Crystal	Space group	Case	Functional	Remark	Result
HgIn₄Te₃	Pmn2₁	(100) slab, outermost layer a half layer of In, subsurface HgIn₂Te	r2SCAN+rVV10	-	work function φ 4.24 eV
SrMg₂Ir	Cmcm	(001) slab, outermost layer Mg, subsurface SrIr	r2SCAN	-	work function φ 3.42 eV
h-BN	P63/mmc	interstitial H, in the growth that favours it most	r2SCAN+rVV10 with HSE06 band edges	The perfect crystal gains by a distortion that a defect or a carrier set off in another calculation, so it is probably unstable at 0 K, and these numbers are for the undistorted form	defect formation energy ΔH_D,q (q = +1, E_F = E_V) -0.22 eV; defect formation energy ΔH_D,q (q = 0, E_F = E_V) 3.18 eV; defect formation energy ΔH_D,q (q = -1, E_F = E_V) 5.40 eV
Cd₃SiO₅	P4/nmm	substitutional In impurity at the Cd site, 2c site (0.25, 0.25, 0.46), most favorable growth conditions for this defect	r2SCAN with HSE06 band edges	further charges may be stable	defect formation enthalpy with the Fermi energy at midgap -1.31 eV
eta-Fe₅Si₃	-	(0001) slab, outermost layer a half layer of Fe, subsurface Fe₃Si₃	r2SCAN	-	sphere-integrated magnetisation of the outermost iron atoms 2.52 μB
Ba2HfSnO6	Fm-3m	(100) surface, ending in HfSnO4 over Ba2O2, from the bulk band edges	HSE06	-	CBM depth below vacuum 0.86 eV
KNaNdNbO₅	P4/nmm	(101) slab, outermost layer a half layer of Na, subsurface a half layer of Na and 2 O, from the bulk band edges	r2SCAN	4f levels left out	CBM depth below vacuum 0.61 eV
KUO₃	Pm-3m	neutral O-site vacancy, O-rich conditions	r2SCAN+U	-	E_f 5.29 eV
MgMoN₂	P6₃/mmc	N-on-Mo antisite defect	r2SCAN with HSE06 band edges	-	acceptor ionization energy (0/-) 0.06 eV; E_c − ε(0/-) 1.18 eV; ε(-/2-) − E_v 0.95 eV; E_c − ε(-/2-) 0.30 eV
alpha-quartz SiO₂	P3₂21	substitutional B impurity at the Si site	HSE06	further charges may be stable	ε(2+/0) − E_v 0.48 eV; E_c − ε(2+/0) 7.33 eV; acceptor ionization energy (0/-) 1.80 eV; E_c − ε(0/-) 6.01 eV
KLaTe₂	R-3m	substitutional Zr impurity at the La site	r2SCAN+rVV10 with HSE06 band edges	further charges may be stable	zero-phonon line for hole capture in charge state 0 1.53 eV; Franck-Condon shift d_FC for capture of a hole by a center of charge 0 0.25 eV; mean phonon energy ħω for hole capture at q = 0 16 meV; lower limit of the Huang-Rhys parameter for hole capture at q = 0 15.6; classical hole capture barrier (q = 0) 1.63 eV; emission peak energy for radiative hole capture in charge state 0 1.28 eV
stannite Cu₂CdSnSe₄	-	substitutional N impurity at the Se site, at the chemical potential limit most favorable to the defect	r2SCAN with HSE06 band edges	-	defect formation enthalpy with the Fermi energy at midgap 3.03 eV